First-principles data

Task: estimate the HSE06 hybrid DFT result for a defect pair of a substitutional Y impurity at the Al site and a substitutional La impurity at the Al site in sapphire (alumina) (q = +1, S = 1/2, approximately C1 symmetry).
Answer: net spin on all the Al atoms -0.01 electrons, net spin on all the La atoms 0.03 electrons, net spin on all the O atoms 0.98 electrons and net spin on all the Y atoms -0.01 electrons

Task: estimate the HSE06 hybrid DFT result for a substitutional Na impurity at the Al site in 2H-aluminum nitride (q = 0, S = 1, approx. Cs point group).
Answer: net spin on all the Al atoms 0.00 electrons, net spin on all the N atoms 1.95 electrons and net spin on all the Na atoms 0.06 electrons

Q: What does PBEsol on HSE06 geometries give for a defect pair of a substitutional B impurity at the Si site and a substitutional Al impurity at the Si site in sinoite (disilicon dinitride oxide) (q = +1, S = 3/2, approximately C1 symmetry)?
A: The net spin on all the Al atoms is 0.00 electrons, the net spin on all the B atoms is -0.01 electrons, the net spin on all the N atoms is 2.61 electrons, the net spin on all the O atoms is 0.39 electrons and the net spin on all the Si atoms is 0.01 electrons.

Task: estimate the HSE06 hybrid DFT result for a defect pair of a substitutional N impurity at the O site and a substitutional Al impurity at the Hf site in HZO (space group Pc, #7) (polar orthorhombic phase, alternating Hf/Zr (001) layers, charge state -1, S = 1/2, O site coordinated by 2 Hf and 1 Zr (average distance 2.11 Å), approximately C1 symmetry) (remark: this charge is never the stable one).
Answer: net spin on all the Al atoms 0.00 electrons, net spin on all the Hf atoms 0.00 electrons, net spin on all the N atoms 0.87 electrons, net spin on all the O atoms 0.15 electrons and net spin on all the Zr atoms -0.01 electrons

Q: What does HSE06 hybrid DFT give for a defect pair of a substitutional O dopant and a substitutional Al dopant in cubic diamond (carbon) (Q = 0, S = 1/2, point group ~Cs)?
A: The net spin on all the Al atoms is 0.01 electrons, the net spin on all the C atoms is 0.90 electrons and the net spin on all the O atoms is 0.09 electrons.

Q: What does DD-PBE0 on HSE06 geometries give for a defect pair of a substitutional F impurity at the O site and a substitutional Al impurity at the Ti site in anatase titanium dioxide (space group I4<sub>1</sub>/amd, #141) (q = +1, S = 1/2, approximately C1 symmetry) (remark: a lower, rearranged state exists)?
A: The net spin on all the Al atoms is -0.01 electrons, the net spin on all the F atoms is 0.01 electrons, the net spin on all the O atoms is 1.04 electrons and the net spin on all the Ti atoms is -0.04 electrons.